Computed values

According to HSE06, a P(N) center in pyrite-type GeN2 (1 in 16) has a theoretical widest gap near the Fermi level of 2.824 eV and a theoretical gap between filled and empty levels of 2.824 eV.

At the HSE06 level, a Sb(Ge) center (site 2 of 3) in Sn3Si4Ge7 [R3, No. 146] (1 in 14) shows a theoretical widest gap near the Fermi level of 0.777 eV and a theoretical gap between filled and empty levels of 0.000 eV.

According to HSE06, a Lu(La) center (site 1 of 2) in ordered LaTa0.5Nb0.5O4 [P2, No. 3] (1 in 4) has a theoretical widest gap near the Fermi level of 5.085 eV and a theoretical gap between filled and empty levels of 5.085 eV.

At the B3PW91 level, a W(i)^{×} center in YWN3 [Cmcm, No. 63] (30-atom cell) (remark: doubtful) shows a theoretical widest gap near the Fermi level of 1.400 eV.